Simulation summary

formula; symmetry; case; functional; result
ordered Mg₀.₂₅Hg₀.₇₅Se; Pc; +2% [001] uniaxial strain; r2SCAN; "maximum first-shell bond length around mercury 2.698 angstrom; mean transverse strain ε_trans -0.725 %"
Hg3Cu7; C2/m; +1.5% uniaxial strain along [001]; r2SCAN; "maximum first-shell bond length around mercury 2.955 angstrom; mean transverse strain ε_trans -0.576 %"
HgCd₂S₂Te; Cm; P = 2 GPa; HSE06; "maximum first-shell bond length around mercury 2.777 angstrom; volumetric strain -3.519 %"
HgCuAgGeSe₄; Ama2; +1.2% [100] uniaxial strain; r2SCAN; "maximum first-shell bond length around mercury 2.722 angstrom; mean transverse strain ε_trans -0.561 %"
HgZn₂Te₃; P1; -2.4% [001] uniaxial strain; r2SCAN; "maximum first-shell bond length around mercury 3.249 angstrom; mean transverse strain ε_trans 0.917 %"
HgGeTe; C2/m; P = 0.5 GPa; PBEsol; "maximum first-shell bond length around mercury 3.370 angstrom; volumetric strain -1.730 %"
Hg₆Mg₂Sr; Immm; under biaxial strain of +2.4% in the (001) plane; r2SCAN; "maximum first-shell bond length around mercury 3.966 angstrom; lattice strain perpendicular to the (001) planes -1.903 %"
PbTl₂HgBr₄; C2/m; under biaxial strain of -1.5% in the (100) plane; r2SCAN; "maximum first-shell bond length around mercury 3.829 angstrom; lattice strain perpendicular to the (100) planes 2.430 %"
Hg₂AuAg₃O₈; P1̄; -2% [100] uniaxial strain; HSE06; "maximum first-shell bond length around mercury 2.606 angstrom; mean transverse strain ε_trans 0.717 %"
MnHgF2; C2/m; +1% biaxial strain in the (001) plane; PBEsol; "maximum first-shell bond length around mercury 3.546 angstrom; lattice strain perpendicular to the (001) planes -1.502 %"
HgGaCl4; P-1; +2.4% uniaxial strain along [100]; HSE06+D3; "maximum first-shell bond length around mercury 2.573 angstrom; mean transverse strain ε_trans -0.435 %"
Cd₅ZnHg₆Se₄Te₈; Fmm2; -; r2SCAN; maximum first-shell bond length around mercury 2.837 angstrom
HgCd₄Te₂Se₃; Cm; under biaxial strain of +3% in the (100) plane; r2SCAN; "maximum first-shell bond length around mercury 2.749 angstrom; lattice strain perpendicular to the (100) planes -2.698 %"
Cu2HgSiSeTe3; Cm; +2% biaxial strain in the (100) plane; r2SCAN; "maximum first-shell bond length around mercury 2.863 angstrom; lattice strain perpendicular to the (100) planes -1.261 %"
HgSr₂AsSb; Cmc2₁; under biaxial strain of +1% in the (001) plane; HSE06; "maximum first-shell bond length around mercury 3.026 angstrom; lattice strain perpendicular to the (001) planes -0.799 %"
ordered Hg₀.₆Zn₀.₄Se; Cm; +3% [100] uniaxial strain; r2SCAN; "maximum first-shell bond length around mercury 2.692 angstrom; mean transverse strain ε_trans -0.907 %"